DFT results

Al2Si2O7 (C2/c) / r2SCAN0 / computed Eg (direct) 8.55 eV / calculated density 3.24 g/cm³ / E_hull (compound itself excluded from the hull) 11 meV atom⁻¹; vs experimental value: Al2Si2O7 (metakaolinite): density 2.6 g/cm³ (298 K)
SrTa2O6 (Imma) / r2SCAN meta-GGA / calculated density 6.33 g/cm³ / crystal binding energy relative to isolated atoms 7.00 eV per atom
Bi4CdTe7 (P-3m1) / HSE06 hybrid DFT / computed Eg (direct) 0.95 eV / computed E_gap with SO coupling 0.07 eV
Ba3Ta2O7 (I4/mmm) / r2SCAN meta-GGA / elongation of the equilibrium morphology 1 / flatness of the Wulff polyhedron 2.05 / surface area fraction of the dominant form on the equilibrium crystal shape 47 % / area-weighted mean surface energy from the Wulff construction 0.73 J/m2 / E_f of a 5 nm nanoparticle -2.995 eV per atom / sphericity (Wulff construction) 0.84
Ti2GeSi3 (Pmmn) / r2SCAN meta-GGA / calculated density 4.77 g/cm³ / E_hull (compound itself excluded from the hull) 38 meV atom⁻¹ / crystal binding energy relative to isolated atoms 5.04 eV per atom / electronic density of states at the Fermi level N(EF) 0.22 per eV per atom
CaPdTeO6 (P-31c) / r2SCAN meta-GGA / B0 113 GPa
NaLiTe (Pnma) / r2SCAN+rVV10 / formation energy -1.17 eV per atom
Ag2ZnGeTe4 (I-4) / r2SCAN meta-GGA / lowest E_f (antisite pair) 0.33 eV
Zr2CuGeSi3 (Cmcm) / r2SCAN meta-GGA / calculated density 5.86 g/cm³ / E_hull (compound itself excluded from the hull) 14 meV atom⁻¹ / crystal binding energy relative to isolated atoms 5.32 eV per atom / electronic density of states at the Fermi level N(EF) 0.27 per eV per atom
TaAl3 (C2/m) / r2SCAN meta-GGA / calculated density 6.49 g/cm³ / E_hull (compound itself excluded from the hull) 350 meV atom⁻¹ / crystal binding energy relative to isolated atoms 4.70 eV per atom / electronic density of states at the Fermi level N(EF) 0.53 per eV per atom; vs experimental value: TaAl3 (DO22, I4/mmm): cohesive energy 4.79 eV per atom (derived from heat of formation); TaAl3 (I4/mmm): density 7.02 g/cm³ (298 K)
CdAl4As4Se (R3m) / HSE06 hybrid DFT / formation energy -0.63 eV per atom
MnFeCo2 (P4/mmm) / r2SCAN meta-GGA / energy gain of the FM state over the most stable alternative spin configuration 191.4 meV per magnetic atom